HCHO* → CH2* + O* on Cp-precovered Mo(110) (2.3 Cp/nm²), surface cell area 1.75 nm² / r2SCAN+rVV10//rev-vdW-DF2 (remark: the same calculation in rev-vdW-DF2 missed its lab check on clean surfaces' barriers) / activation energy from the adsorbed reactant 0.54 eV / activation energy of the reverse reaction from the separately adsorbed products 2.28 eV
the reaction Mo(NH3)Br* → MoBr* + NH3* on Mo/N-terminated β-Mo2N(001) / r2SCAN+rVV10//rev-vdW-DF2 (remark: the same calculation in rev-vdW-DF2 missed its lab check) / activation energy from the adsorbed reactant 0.64 eV
the reaction NbH3Cp2* → NbH2Cp2* + H* on Si-terminated NbSi2(10-12) precovered with 4.9 I per nm², 2.05 nm² cell / rev-vdW-DF2 (remark: this method missed its lab check on clean surfaces' barriers; the surface itself rearranges) / activation energy from the adsorbed reactant 0.76 eV
the reaction W(CH3)6* → W(CH2)(CH3)5* + H* on Si-terminated tetragonal WSi2(112) precovered with 4.8 CH3 per nm², 1.24 nm² cell / r2SCAN+rVV10//rev-vdW-DF2 (remark: the same calculation in rev-vdW-DF2 missed its lab check on clean surfaces' barriers; a lower path, on which other bonds change too, may exist) / activation energy from the adsorbed reactant 2.35 eV / energy of the activated complex relative to the reactant in the gas phase 1.96 eV
F–P bond scission of PF* to F* + P* over Pt(111) / RPBE//rev-vdW-DF2 / activation energy from the adsorbed reactant 1.41 eV
decomposition of surface-bound OCFO to surface-bound CO2 and fluorine adatom on Cu(111) / optB88-vdW//rev-vdW-DF2 (remark: the same calculation in rev-vdW-DF2 missed its lab check) / activation energy from the adsorbed reactant 0.51 eV
AlBr–Br bond-breaking step AlBr2* → AlBr* + Br* on Al-terminated D023-ZrAl3(110) / r2SCAN+rVV10//rev-vdW-DF2 (remark: the same calculation in rev-vdW-DF2 missed its lab check) / activation energy from the adsorbed reactant 0.26 eV
SiHCl3* → SiHCl2* + Cl* on NiSi2(111), Si-terminated, 5.2 CH2CHCH2 nm⁻² precoverage, surface cell area 1.15 nm² / rev-vdW-DF2 (remark: this method missed its lab check on clean surfaces' barriers; the surface itself rearranges; the layer has a lower arrangement that the search missed; the search may have missed a lower arrangement of the layer; the barrier may be too low, as DFT didn't follow the whole path) / activation energy from the adsorbed reactant 2.12 eV / activation energy of the reverse reaction from the separately adsorbed products 1.98 eV
iodine loss from adsorbed SiIOCH(CH3)2 (SiIOCH(CH3)2* → SiOCH(CH3)2* + I*) on the Si/Ti-terminated C54-TiSi2(131) slab with bulk axes a < b < c / RPBE//rev-vdW-DF2 / activation energy from the adsorbed reactant 0.00 eV
reaction HCOOH* → HCO* + OH* on Ru(10-15) precovered with 2.4 Me-amd per nm², 1.69 nm² cell, Me-amd: N,N'-dimethylacetamidinate / optB88-vdW//rev-vdW-DF2 (remark: the same calculation in rev-vdW-DF2 missed its lab check on clean surfaces' barriers) / activation energy from the adsorbed reactant 0.18 eV
the reaction HCN* → CH* + N* on Si/Ti-terminated Ti5Si3(0001) / optB88-vdW//rev-vdW-DF2 (remark: the same calculation in rev-vdW-DF2 missed its lab check; the program warned about an electronic state) / activation energy from the adsorbed reactant 1.51 eV / energy of the activated complex relative to the reactant in the gas phase -2.55 eV
reaction SiHCl3* → SiHCl2* + Cl* on Ni-terminated δ-Ni2Si(100) (axes b < a < c) precovered with 5.7 Cl per nm², surface cell area 1.05 nm² / RPBE//rev-vdW-DF2 (remark: the barrier may be too high, as the path starts above the reactants' lowest state; the reactant is unbound in this method, so this means little) / activation energy from the adsorbed reactant 0.96 eV
dissociation of Al(CH3CH(CH2)CH3)F2* into Al(CH3CH(CH2)CH3)F* and F* on Al-terminated Ni2Al3(10-11) / rev-vdW-DF2 (remark: this method missed its lab check) / activation energy from the adsorbed reactant 0.70 eV / energy of the activated complex relative to the reactant in the gas phase -1.74 eV
elementary step SiI3N(C(CH3)(NCH3))(CH3)* → SiI3* + Me-amd* on Ni/Si-terminated NiSi(010), axis setting b < a < c, Me-amd: N,N'-dimethylacetamidinate / rev-vdW-DF2 (remark: this method missed its lab check; a lower, chelated state may have been missed; the path may rise further; only an estimate, as no saddle converged; further bonds break past the saddle) / activation energy from the adsorbed reactant 0.42 eV
reaction SiH2I2* → SiHI2* + H* on Si-terminated PtSi(011) (axes b < a < c) precovered with 15.8 Si per nm², surface cell area 1.58 nm² / RPBE//rev-vdW-DF2 (remark: the search may have missed a lower arrangement of the layer; the reactant is unbound in this method, so this means little) / activation energy from the adsorbed reactant 0.56 eV
the reaction Ir(EtCp)* → Ir* + (EtCp)* on Ir(100) / optB88-vdW//rev-vdW-DF2 (remark: the same calculation in rev-vdW-DF2 missed its lab check; DFT didn't follow the whole path) / activation energy from the adsorbed reactant 1.47 eV